DFT results

Formula & Space group & Case & Theory & Remark & Magnetic moment [μB/atom] & lab value \\
\hline
Co2FeTl & Fm-3m & on the lattice of Co2FeAl & GGA-PBEsol & - & 1.25 & - \\
monoclinic Ta4Co6RhCu & Cm & pressurized to 1.5 GPa & r2SCAN meta-GGA & - & 0.72 & - \\
hexagonal CaHfFe4 & P-6m2 & FM & r2SCAN meta-GGA & - & 1.27 & - \\
Li3FeN2 & Ibam & -1.2% uniaxial strain along [010] & GGA-PBEsol & - & 0.11 & - \\
hexagonal manganese sulfide (MnS) & P6_3/mmc & - & LDA (VWN) & - & 0.00 & - \\
orthorhombic FeCoB2 & Pmc2_1 & -3.6% (001) biaxial strain & GGA-PBEsol & - & 0.29 & - \\
manganese aluminum boride MAB phase & - & - & GGA-PBEsol & - & 0.13 & - \\
tetragonal SnVGe2 & P-4m2 & - & DFT-LDA & - & 0.20 & - \\
V4CN3 & Cmmm & on the lattice of Nb4CN3 & GGA-PBEsol & - & 0.00 & - \\
Fe2OF3 & Cmcm & +1% biaxial strain in the (001) plane, other dimensions held & LDA+U & not the ground state & 1.50 & - \\
EuAg8P4 & I4/m & - & PBE+U & - & 0.54 & - \\
CoPd & P-6m2 & - & GGA-PBE & - & 1.07 & CoPd (Fm-3m): saturation moment per atom = 1.16 μB (extrapolated to 0 K and infinite field, magnetic induction) \\
trigonal RhCo & P3m1 & - & GGA-PBE & - & 0.88 & - \\
orthorhombic MgMnF4 & Cmmm & +3% [010] uniaxial strain & RPBE & - & 0.83 & - \\
hexagonal GdYN2 & P-6m2 & pressurized to 10 GPa & HSEsol & - & 1.75 & - \\
cubic cerium hexaboride (CeB6) & Pm-3m & - & PBEsol+D3(BJ) & - & 0.09 & - \\